First-principles data

- bare Ru(0001), reaction [C4H10O3P]H* + MoCl5 → [C4H10O3P]MoCl4* + HCl at a full inhibitor layer of butylphosphonic acid (bound by BuPO3H2 → PC4H10O3* + ½ H2; 5.7 per nm²), 1.57 nm² cell: r2SCAN+rVV10 (remark: not checked against measurements; from a constrained structure, not a true saddle; the reference layer relaxed to a lower form) transition-state energy referenced to the reactants at infinite separation 2.40 eV